chromium vanadate (CrVO4) in #65 by rSCAN (remark: doubtful) -> electronic density of states near the Fermi level (within about 0.2 eV) 0.319 states/eV per atom, electron spin polarization in an energy window around EF 99.99 %, largest local magnetic moment (spin contribution) 2.538 Bohr magnetons; vs experimental value: CrVO4 (CrVO4 type, Cmcm): ordered moment = 2.1 μB (for Cr, neutron diffraction)
Ti2CoMg in #216 by WC -> electronic density of states near the Fermi level (within about 0.2 eV) 1.277 states/eV per atom, Fermi-surface average of vF 1.803 10⁵ m/s, electron spin polarization in an energy window around EF 70.75 %, largest local magnetic moment (spin contribution) 0.777 Bohr magnetons
MgZrPdHg in F-43m by WC -> electronic density of states near the Fermi level (within about 0.2 eV) 0.530 states/eV per atom, Fermi-surface average of vF 5.018 10⁵ m/s
FeMg6Ge2 in #189, -1.5% biaxial strain parallel to (11-20) by PBEsol -> electronic density of states near the Fermi level (within about 0.2 eV) 0.354 states/eV per atom, electron spin polarization in an energy window around EF -10.77 %, largest local magnetic moment (spin contribution) 1.865 Bohr magnetons, total energy per atom referenced to zero strain 3.358 meV per atom, mean biaxial stress (tension positive) -2.030 GPa
LaPt4Si in Cmmm by LDA -> electronic density of states near the Fermi level (within about 0.2 eV) 0.445 states/eV per atom
Zr2Ni4ZnAl in #164 by WC -> electronic density of states near the Fermi level (within about 0.2 eV) 0.697 states/eV per atom
Rh2CoPtAl4 in #166, -1% biaxial strain parallel to (0001) by HSE06 -> electronic density of states near the Fermi level (within about 0.2 eV) 0.140 states/eV per atom, electron spin polarization in an energy window around EF 25.70 %, largest local magnetic moment (spin contribution) 1.653 Bohr magnetons
Ni5GeSi in #123, (110)-plane biaxial strain: +2%, cell clamped out of plane by PBEsol -> electronic density of states near the Fermi level (within about 0.2 eV) 0.271 states/eV per atom, total energy per atom referenced to zero strain 12.49 meV per atom, mean biaxial stress (tension positive) 8.391 GPa
V3Rh in Pm-3n by r2SCAN (remark: doubtful) -> electronic density of states near the Fermi level (within about 0.2 eV) 0.698 states/eV per atom
Ti2Ni3 in Cmcm, +2% uniaxial strain along [100] by PBEsol -> electronic density of states near the Fermi level (within about 0.2 eV) 0.764 states/eV per atom, total energy per atom referenced to zero strain 3.218 meV per atom, uniaxial stress (+ tensile, − compressive) 4.143 GPa
CdSnS in #156, -1.2% biaxial strain parallel to (0001) by LDA -> electronic density of states near the Fermi level (within about 0.2 eV) 0.327 states/eV per atom, Fermi-surface average of vF 7.566 10⁵ m/s
Co2CrS4 in #121 by rev-vdW-DF2 -> electronic density of states near the Fermi level (within about 0.2 eV) 0.805 states/eV per atom, electron spin polarization in an energy window around EF 32.16 %, largest local magnetic moment (spin contribution) 0.638 Bohr magnetons